DFT results

1. the reaction NH3* → NH2* + H* on Mo(110) precovered with 2.9 (CH3)3CN per nm², 1.75 nm² cell: harmonic transition-state theory on optB88-vdW//rev-vdW-DF2 (remark: the same calculation in rev-vdW-DF2 missed its lab check on clean surfaces' barriers; any barrier to entering the layer is left out) log10(reaction probability per collision from the gas) at 300 °C, site blocking by the layer ignored -1.4